{"compound": "dissociative electron attachment to gas-phase AlHF yielding H⁻ and AlF", "method": "CCSD(T)//ωB97X-D3(BJ)", "remark": "not checked against measurements", "thermodynamic threshold energy at 0 K [eV]": 0.65}
{"compound": "the gas-phase dissociative ionization e⁻ + CF3CN → CF3⁺ + CN + 2 e⁻", "system": "parent molecule: trifluoroacetonitrile", "method": "B2GP-PLYP-D3(BJ)//ωB97X-D3(BJ)", "remark": "this method's mean absolute error is over its lab check's limit", "thermodynamic threshold energy at 0 K [eV]": 13.99}
{"compound": "reaction PbOCl(g) + e⁻ → PbO⁺(g) + Cl⁻(g) + e⁻", "method": "CCSD(T)//ωB97X-D3(BJ)", "remark": "not checked against measurements", "thermodynamic threshold energy at 0 K [eV]": 7.47}
{"compound": "gas-phase negative-ion formation process TiI + e⁻ → I⁻ + Ti", "method": "CCSD(T)//ωB97X-D3(BJ)", "remark": "not checked against measurements; a ground state's spin is unsure", "thermodynamic threshold energy at 0 K [eV]": -0.18}
{"compound": "the gas-phase ion-pair formation e⁻ + SnCl2(NH2) → SnCl(NH2)⁺ + Cl⁻ + e⁻", "method": "PBE0-D3(BJ)//ωB97X-D3(BJ)", "remark": "not checked against measurements", "thermodynamic threshold energy at 0 K [eV]": 7.45}
{"compound": "the gas-phase dissociative electron attachment e⁻ + CHFI2 → CHFI⁻ + I", "method": "B2GP-PLYP-D3(BJ)//ωB97X-D3(BJ)", "remark": "not checked against measurements", "thermodynamic threshold energy at 0 K [eV]": 0.58}
{"compound": "gas-phase ion-pair formation e⁻ + Mg(NEtMe)(OH) → Mg(NEtMe)⁺ (rearranged) + OH⁻ + e⁻", "method": "CCSD(T)//ωB97X-D3(BJ)", "remark": "not checked against measurements", "thermodynamic threshold energy at 0 K [eV]": 9.60}
{"compound": "gas-phase dissociative electron attachment e⁻ + Cr(acac)3 → Cr(acac)2 + acac⁻", "system": "acac: acetylacetonato", "method": "ωB97M-V//ωB97X-D3(BJ)", "remark": "not checked against measurements", "thermodynamic threshold energy at 0 K [eV]": 0.54}
{"compound": "BCl2⁻ + PH3⁺ ion-pair channel of gas-phase BCl2(PH3) under electron impact", "method": "ωB97M-V//ωB97X-D3(BJ)", "remark": "not checked against measurements", "thermodynamic threshold energy at 0 K [eV]": 9.25}
{"compound": "gas-phase ion-pair formation e⁻ + APTES → CH3CH2OSi(O)(OCH2CH3)CH2CH2CH2NH2⁺ (rearranged) + C2H5⁻ + e⁻", "system": "parent molecule: (3-aminopropyl)triethoxysilane", "method": "ωB97M-V//ωB97X-D3(BJ)", "remark": "not checked against measurements", "thermodynamic threshold energy at 0 K [eV]": 8.22}
{"compound": "the gas-phase ion-pair formation e⁻ + InCpMe2 → InMe2⁺ + Cp⁻ + e⁻", "method": "ωB97M-V//ωB97X-D3(BJ)", "remark": "not checked against measurements", "thermodynamic threshold energy at 0 K [eV]": 6.62}
{"compound": "dissociative electron capture by gaseous AsH2(NCO) to form the AsH2⁻ anion and neutral NCO", "method": "r2SCAN-D4//ωB97X-D3(BJ)", "remark": "not checked against measurements", "thermodynamic threshold energy at 0 K [eV]": 1.88}
{"compound": "O-loss channel forming SbF⁻ in DEA to gaseous SbOF", "method": "r2SCAN-D4//ωB97X-D3(BJ)", "remark": "not checked against measurements", "thermodynamic threshold energy at 0 K [eV]": 3.50}
{"compound": "AsFBr + F⁺ + 2e⁻ channel in the electron ionization of gas-phase AsF2Br", "method": "B2GP-PLYP-D3(BJ)//ωB97X-D3(BJ)", "remark": "not checked against measurements", "thermodynamic threshold energy at 0 K [eV]": 22.01}
{"compound": "the gas-phase dissociative electron attachment e⁻ + IrMeF2 → IrMeF⁻ (rearranged) + F", "method": "r2SCAN-D4//ωB97X-D3(BJ)", "remark": "not checked against measurements; a ground state's spin is unsure", "thermodynamic threshold energy at 0 K [eV]": 2.49}
{"compound": "gas-phase ion-pair formation e⁻ + Si(tBu)F2 → SiF2⁻ + tBu⁺ + e⁻", "method": "ωB97M-V//ωB97X-D3(BJ)", "remark": "not checked against measurements", "thermodynamic threshold energy at 0 K [eV]": 7.65}
{"compound": "Co(CO)(NO)⁻ + PH3⁺ ion-pair channel of gas-phase Co(CO)(NO)(PH3) under electron impact", "method": "ωB97M-V//ωB97X-D3(BJ)", "remark": "not checked against measurements; spin-contaminated", "thermodynamic threshold energy at 0 K [eV]": 9.40}
{"compound": "the gas-phase dissociative electron attachment e⁻ + HNMe2 → NMe2⁻ + H", "system": "parent molecule: dimethylamine", "method": "CCSD(T)//ωB97X-D3(BJ)", "remark": "not checked against measurements", "thermodynamic threshold energy at 0 K [eV]": 3.45}
{"compound": "dissociative electron attachment to gas-phase GaF(NH2) yielding F⁻ and Ga(NH2)", "method": "PBE0-D3(BJ)//ωB97X-D3(BJ)", "remark": "not checked against measurements", "thermodynamic threshold energy at 0 K [eV]": 0.25}
{"compound": "Br-loss channel forming SiClBr2⁻ in DEA to gaseous SiClBr3", "method": "PBE0-D3(BJ)//ωB97X-D3(BJ)", "remark": "not checked against measurements", "thermodynamic threshold energy at 0 K [eV]": 0.80}
{"compound": "gas-phase ion-pair formation e⁻ + Cu(OMe)2 → Cu(OMe)⁻ + OCH3⁺ (rearranged) + e⁻", "method": "CCSD(T)//ωB97X-D3(BJ)", "remark": "not checked against measurements", "thermodynamic threshold energy at 0 K [eV]": 8.66}
{"compound": "the gas-phase dissociative electron attachment e⁻ + HfCl2(OH) → HfCl2 + OH⁻", "method": "ωB97M-V//ωB97X-D3(BJ)", "remark": "not checked against measurements", "thermodynamic threshold energy at 0 K [eV]": 3.84}
{"compound": "gas-phase dissociative electron attachment e⁻ + OsCp2 → OsCp + Cp⁻", "method": "ωB97M-V//ωB97X-D3(BJ)", "remark": "not checked against measurements; a structure keeps a stray imaginary mode", "thermodynamic threshold energy at 0 K [eV]": 5.01}
{"compound": "ZrHCl + H⁺ + 2e⁻ channel in the electron ionization of gas-phase ZrH2Cl", "method": "r2SCAN-D4//ωB97X-D3(BJ)", "remark": "not checked against measurements; a structure keeps a stray imaginary mode", "thermodynamic threshold energy at 0 K [eV]": 16.61}
{"compound": "gas-phase ion-pair formation e⁻ + WEtF5 → WEtF4⁺ + F⁻ + e⁻", "method": "PBE0-D3(BJ)//ωB97X-D3(BJ)", "remark": "not checked against measurements", "thermodynamic threshold energy at 0 K [eV]": 9.11}
{"compound": "the gas-phase ion-pair formation e⁻ + AlI2 → AlI⁺ + I⁻ + e⁻", "method": "r2SCAN-D4//ωB97X-D3(BJ)", "remark": "not checked against measurements", "thermodynamic threshold energy at 0 K [eV]": 7.49}
{"compound": "dissociative electron attachment to gas-phase MoF2Cl yielding F⁻ and MoFCl", "method": "r2SCAN-D4//ωB97X-D3(BJ)", "remark": "not checked against measurements", "thermodynamic threshold energy at 0 K [eV]": 2.10}
{"compound": "gas-phase dissociative electron attachment e⁻ + CoCp(CO)2 → CoCp(CO)⁻ + CO", "method": "ωB97M-V//ωB97X-D3(BJ)", "remark": "not checked against measurements; unsure, as CCSD(T) disagrees; the double hybrid and the other functionals disagree; spin-contaminated", "thermodynamic threshold energy at 0 K [eV]": 0.28}
{"compound": "TaF5⁻ + NH3⁺ ion-pair channel of gas-phase TaF5(NH3) under electron impact", "method": "PBE0-D3(BJ)//ωB97X-D3(BJ)", "remark": "not checked against measurements", "thermodynamic threshold energy at 0 K [eV]": 10.19}
{"compound": "gas-phase dissociative ionization e⁻ + AlCl3(SMe2) → AlCl2(SMe2) + Cl⁺ + 2 e⁻", "method": "B2GP-PLYP-D3(BJ)//ωB97X-D3(BJ)", "remark": "not checked against measurements", "thermodynamic threshold energy at 0 K [eV]": 18.12}
{"compound": "reaction HfCl(NH2)(g) + e⁻ → Hf(NH2)⁺(g) + Cl(g) + 2e⁻", "method": "ωB97M-V//ωB97X-D3(BJ)", "remark": "not checked against measurements; the spin-orbit correction may lower a closed shell slightly too much; spin-contaminated", "thermodynamic threshold energy at 0 K [eV]": 11.46}
{"compound": "the gas-phase ion-pair formation e⁻ + Sr(OH)2 → Sr(OH)⁺ + OH⁻ + e⁻", "method": "r2SCAN-D4//ωB97X-D3(BJ)", "remark": "not checked against measurements", "thermodynamic threshold energy at 0 K [eV]": 7.75}